Computed values

Y2RuCo, (110) film, about 7 Å thick
functional: DFT (r2SCAN)
DOS near EF (about ±0.2 eV): 0.735 states/eV per atom
spin polarization ratio near the Fermi energy: -34.02 %
highest spin moment of any atom: 1.587 μ_B

RbC₂O₂ (P1̄), As_C defect, sublattice concentration 1/12
functional: SOGGA11
remark: doubtful: it includes the strain energy of another functional's geometry
substitution energy E_sub: 2.01 eV